According to DFT (r2SCAN), a free-standing 1.1 nm thick (100) film of cobalt monosilicide (space group P213, no. 198) (20 atomic layers, both faces Co/Si-terminated and cut 0.87 Å above the next Co/Si layer) (remark: magnetic here, unlike the bulk, perhaps spuriously; functionals differ widely on its moments) has a density of states at the Fermi level of 0.271 states/(eV atom). According to PBEsol + non-self-consistent spin-orbit coupling on rescaled r²SCAN geometries, a free-standing 1.12 nm thick (110) film of molybdenum (space group Im-3m, no. 229) (5 atomic layers) has a density of states at the Fermi level of 0.737 states/(eV atom). At the PBEsol + non-self-consistent spin-orbit coupling on rescaled r²SCAN geometries level, a free-standing 0.46 nm diameter [100] nanowire of tantalum metal (space group Im-3m, no. 229) (3 atoms per repeat) (remark: functionals differ widely on its moments) shows a density of states at the Fermi level of 1.16 states/(eV atom). According to RPBE on rescaled r²SCAN geometries, a free-standing 0.76 nm diameter [110] nanowire of aluminum (space group Fm-3m, no. 225) (8 atoms per repeat) has a density of states at the Fermi level of 0.654 states/(eV atom).